DFT results

DFT-r2SCAN predicts that Sr6Hg4SnGe3 (C2) has a density of electronic states g(E) within roughly 0.4 eV on either side of the Fermi level of 0.534 states/eV per atom.
DFT-PBEsol gives tetragonal NbRuPt2 (P4/mmm) a density of electronic states g(E) within roughly 0.4 eV on either side of the Fermi level of 0.574 states/eV per atom.
DFT-r2SCAN gives ZrPdIn2 (P4/mmm) a density of electronic states g(E) within roughly 0.4 eV on either side of the Fermi level of 0.419 states/eV per atom.
DFT (LDA) gives tetragonal IrCoNi4Al6 (I4mm) a density of electronic states g(E) within roughly 0.4 eV on either side of the Fermi level of 0.482 states/eV per atom.
DFT-PBEsol predicts that Al substituting for Co (AlCo) in tetragonal Cr2Co (I4/mmm) (1 in 9) has a density of electronic states g(E) within roughly 0.4 eV on either side of the Fermi level of 0.993 states/eV per atom.
DFT-PBEsol gives In substituting for Ga (InGa) in hexagonal Ti2GaN (P63/mmc) (1 in 8) a density of electronic states g(E) within roughly 0.4 eV on either side of the Fermi level of 0.439 states/eV per atom.
r2SCAN+D3(BJ) predicts that a neutral Pd-on-Ag antisite (next to 2 Ag, 8 Pd and 2 Sn) in Pd6Ag5Sn (P2/m) (24-atom cell) has a density of electronic states g(E) within roughly 0.4 eV on either side of the Fermi level of 0.328 states/eV per atom.
DFT-HSE06 predicts that As substituting for Ga (AsGa) in Ti2GaC MAX phase (1 in 8) has a density of electronic states g(E) within roughly 0.4 eV on either side of the Fermi level of 0.248 states/eV per atom.
DFT-HSE06 gives triclinic LaAu9Zn3 (P-1) a density of electronic states g(E) within roughly 0.4 eV on either side of the Fermi level of 0.294 states/eV per atom.
DFT-r2SCAN predicts that tetragonal CoPtNi3Al5 (P4mm) has a density of electronic states g(E) within roughly 0.4 eV on either side of the Fermi level of 0.442 states/eV per atom.
HSE12s predicts that a neutral Y monovacancy (VY) in hexagonal YNi2Zn3 (P6/mmm) (36-atom cell) has a density of electronic states g(E) within roughly 0.4 eV on either side of the Fermi level of 0.433 states/eV per atom.
DFT-PBEsol gives a neutral Pt monovacancy (VPt) (next to 4 Ge, 4 Pt and 2 Si) in monoclinic Pt7PdGe3Si5 (Pm) (32-atom cell) a density of electronic states g(E) within roughly 0.4 eV on either side of the Fermi level of 0.257 states/eV per atom.
DFT-HSE06 predicts that Cs substituting for Ba (12-fold site) in Ba2SrIn (P4mm) (1 in 16) has a density of electronic states g(E) within roughly 0.4 eV on either side of the Fermi level of 0.982 states/eV per atom.
OFR2 gives a neutral Zr-on-Pt antisite defect (ZrPt) (next to 4 Mg and 4 Zr) in trigonal Mg2ZrPt3 (P-3m1) (36-atom cell) a density of electronic states g(E) within roughly 0.4 eV on either side of the Fermi level of 0.582 states/eV per atom.
N12 predicts that Lu substituting for Y (LuY) in hexagonal Y3Ge5 (P-62c) (1 in 12) has a density of electronic states g(E) within roughly 0.4 eV on either side of the Fermi level of 0.325 states/eV per atom.
DFT-r2SCAN gives the neutral Ta self-interstitial (Ta_i) in cubic Cs2TaBr6 (Fm-3m) (36-atom cell) a density of electronic states g(E) within roughly 0.4 eV on either side of the Fermi level of 0.626 states/eV per atom.